Within ωB97M-V//ωB97X-D3(BJ), the gas-phase abstraction Ir(EtCp)(chd) + CH3 → Ir(cyclo[CH2CHCHCHCHCH])(EtCp) + CH4 (chd: 1,3-cyclohexadiene) (remark: this method missed its lab check on transition metals' reaction enthalpies) is found to have a reaction enthalpy at 298 K of -61.7 kJ/mol, a Gibbs energy of reaction at 100 °C and 1 bar of -64.8 kJ/mol, a Gibbs energy of reaction at 200 °C and 1 bar of -65.6 kJ/mol, a Gibbs energy of reaction at 300 °C and 1 bar of -66.4 kJ/mol and a Gibbs energy of reaction at 400 °C and 1 bar of -67.1 kJ/mol.
Within ωB97M(2)//PBE0-D3(BJ), the gas-phase reaction SiH3Me → SiH2 + CH4 is found to have a reaction enthalpy at 298 K of 222.6 kJ/mol.